[ωB97M-V//ωB97X-D3(BJ)] loss of I⁺ from gas-phase InHI⁺ leaving neutral InH (remark: not checked against measurements): ΔE of dissociation at 0 K = 4.82 eV
[ωB97M-V//ωB97X-D3(BJ)] the gas-phase dissociation P(OMe)2⁻ → P(OMe)⁻ + OCH3 (remark: not checked against measurements): ΔE of dissociation at 0 K = 3.51 eV
[ωB97M-V//ωB97X-D3(BJ)] dissociation of W(C6H6)⁻ into W⁻ and C6H6 in the gas phase (remark: not checked against measurements; a ground state's spin is unsure): ΔE of dissociation at 0 K = 1.69 eV
[ωB97M-V//ωB97X-D3(BJ)] gas-phase dissociation GeMe3(NH2)⁺ → GeMe3⁺ + NH2 (remark: not checked against measurements): ΔE of dissociation at 0 K = 1.60 eV
[ωB97M-V//ωB97X-D3(BJ)] gas-phase dissociation GeMe3(NHtBu)⁺ → GeMe3 + NHtBu⁺ (rearranged) (remark: not checked against measurements): ΔE of dissociation at 0 K = 0.91 eV
[ωB97M-V//ωB97X-D3(BJ)] SH⁻ loss from AlCl2(SH)⁻ to form AlCl2 in the gas phase (remark: not checked against measurements): ΔE of dissociation at 0 K = 2.80 eV
[ωB97M-V//ωB97X-D3(BJ)] the gas-phase dissociation WCl5(NHMe)⁻ → WCl5⁻ + NHMe (remark: not checked against measurements; far from the other functionals): ΔE of dissociation at 0 K = 2.41 eV
[ωB97M-V//ωB97X-D3(BJ)] gas-phase dissociation THF⁺ → C4H7O (SMILES [CH]1CCCO1) + H⁺, parent molecule: tetrahydrofuran (remark: not checked against measurements): ΔE of dissociation at 0 K = 8.14 eV
[ωB97M-V//ωB97X-D3(BJ)] Ir(CO)2⁻ + NO dissociation channel of gas-phase Ir(CO)2(NO)⁻ (remark: not checked against measurements): ΔE of dissociation at 0 K = 2.20 eV
[ωB97M-V//ωB97X-D3(BJ)] gas-phase dissociation SiCl2(NHtBu)⁺ → SiCl2⁺ + NHtBu (remark: not checked against measurements): ΔE of dissociation at 0 K = 5.50 eV
[ωB97M-V//ωB97X-D3(BJ)] breakup of the free negative ion SbH2F⁻ into SbHF and H⁻ fragments (remark: not checked against measurements): ΔE of dissociation at 0 K = 2.33 eV
[ωB97M-V//ωB97X-D3(BJ)] dissociation of gas-phase BH3(NH3)⁺ into BH2(NH3)⁺ and H (remark: not checked against measurements): ΔE of dissociation at 0 K = 0.77 eV
[ωB97M-V//ωB97X-D3(BJ)] gas-phase dissociation AlMe2(OH)⁻ → AlMe(OH) + CH3⁻ (remark: not checked against measurements; the ion is at best metastable): ΔE of dissociation at 0 K = 3.33 eV
[ωB97M-V//ωB97X-D3(BJ)] reaction LuS⁺(g) → Lu(g) + S⁺(g) (remark: not checked against measurements; includes a large, rough spin-orbit shift; an atom's spin-orbit lowering may be too small): ΔE of dissociation at 0 K = 8.50 eV
[ωB97M-V//ωB97X-D3(BJ)] removal of a neutral PH3 fragment from Rh(CO)(PH3)⁺ in vacuum to leave Rh(CO)⁺ (remark: not checked against measurements; a ground state's spin is unsure): ΔE of dissociation at 0 K = 1.94 eV
[ωB97M-V//ωB97X-D3(BJ)] loss of O⁺ from gas-phase CoO(OH)⁺ leaving neutral Co(OH) (remark: not checked against measurements; a ground state's spin is unsure; spin-contaminated): ΔE of dissociation at 0 K = 7.45 eV